Simulation summary

As_2O≡Ga• centre near the interface of Al2O3 on cation-terminated In0.5Ga0.5As(001), 0.5 Å into the In0.5Ga0.5As from interface 1, the upper cation-terminated (001) face of In0.5Ga0.5As against Al2O3, total charge 0, reaction: among the atoms of Ga-H + HCl, a step that breaks Cl-H and forms In-Cl, Al-O and H-H / HISS (remark: one path at one site in one model; a more direct path may be much lower; the H2 is bound to the site; an end point may not be fully relaxed; the products have a lower arrangement; not checked against measurements) / activation energy of the reverse reaction: 0.14 eV
a Si dangling bond (backed by three Si) near the interface of HfO2 on Si(001), 0.6 Å into the Si from interface 1, the upper (001) face of Si against HfO2, total charge 0, reaction: Si• + NH3 → Si-NH2 + H / r2SCAN (remark: one path at one site in one model; the bonds that change differ from those named; the released atom ends up bonded, not free; the products have a lower arrangement; not checked against measurements) / activation energy of the reverse reaction: 0.81 eV
threefold-coordinated Ga atom with one dangling bond and three N neighbours, near the interface between SiO2 and the polar faces of GaN, 0.7 Å into the GaN from interface 1, the Ga face, (0001), of GaN against SiO2, total charge 0, reaction: Ga• + HCl → Ga-Cl + H / HISS (remark: one path at one site in one model; the released atom ends up bonded, not free; an end point may not be fully relaxed; the climb out of an intermediate well exceeds this barrier; more than one step, with one saddle converged; not checked against measurements) / activation energy of the reverse reaction: 0.39 eV
amorphous Si2N2O with NH2, OH and NH surface densities of 1.7, 3.4 and 3.4 nm⁻², respectively, etch step (*NH)2(*O)SiF + HCl(g) → (*NH)(*O)SiClF + *NH2 (HCl breaking the Si-N back bond), Si–F = 1.59 Å, Si–O = 1.64 Å and Si–N = 1.69/1.71 Å at the reacting Si before scission of its 1.71 Å bond, 1.18 nm² supercell / HSE06-D3(BJ)//r2SCAN+rVV10 (remark: r2SCAN+rVV10 missed its lab check on barriers; a higher saddle may lie on the way; its edge-sharing tetrahedra may be unusually reactive; one patch of a glass that a learned potential made; one site of one small amorphous model; the saddle covers only a later part of the step; the saddle covers only part of the step; the surface is metastable, as it has a lower form) / activation energy of the reverse reaction: 0.80 eV
H-terminated Ge(111) with one H per top-layer Ge atom, etch step (*Ge)GeCl3 + Cl(g) → *Ge• + GeCl4(g) (Cl• breaking the last Ge-Ge back bond; once the site has reacted with 2 HCl), A = 1.25 nm² per surface cell / RPBE//r2SCAN+rVV10 (remark: r2SCAN+rVV10 missed its lab check on barriers; a barrierless path may exist; its electronic state is in doubt; semilocal DFT tends to lower or remove radicals' barriers) / Ea,rev (from the adsorbed products): 2.62 eV / maximum energy climb along the path through desorption, from any state to a later one: 0.26 eV
As dangling bond with two Ga and one Al back bonds near the interface between Al2O3 and As-terminated GaAs(001), 1.0 Å into the GaAs from interface 2, the lower As-terminated (001) face of GaAs against Al2O3, total charge +1, reaction: among the atoms of As-H, a step that breaks As-H and forms As-H and As-As / HISS (remark: one path at one site in one model; a more direct path may be much lower; the atom ends bonded to another, not bare; not checked against measurements) / activation energy of the reverse reaction: 1.69 eV
amorphous Si3N4 slab bearing 4.3 NH2 and 4.3 NH per square nanometer of surface, etch step (*N)3Si(NH2) + HCl(g) → (*N)3SiCl + NH3(g) (HCl replacing NH2), four-coordinate Si site, Si-N = 1.72/1.75/1.77/1.77 Å in the initial state, 1.72 Å bond dissociates, 1.16 nm² periodic cell / HSE06-D3(BJ)//r2SCAN+rVV10 with a ωB97M-V cluster correction (remark: r2SCAN+rVV10 missed its lab check on barriers; a higher saddle may lie on the way; its edge-sharing tetrahedra may be unusually reactive; one patch of a glass that a learned potential made; one site of one small amorphous model; the saddle covers only a later part of the step; the saddle covers only part of the step; the surface is metastable, as it has a lower form) / reverse barrier height measured from the adsorbed product state: 1.52 eV
chlorinated monoclinic HfO2(-111), with 9.2 Cl per nm², ligand transfer Cl* + Htfac → tfac* + HCl (tfac = trifluoroacetylacetonate), which hands tfac to a top Hf atom (originally bonded to 4 O and 3 Cl), 1.31 nm² cell / rev-vdW-DF2//r2SCAN+rVV10 (remark: r2SCAN+rVV10 missed its lab check on barriers; a far lower form of the product probably exists; a higher saddle may lie on the way; a lower path may exist; includes the strain of a crowded layer) / Ea,rev (from the adsorbed products): 0.67 eV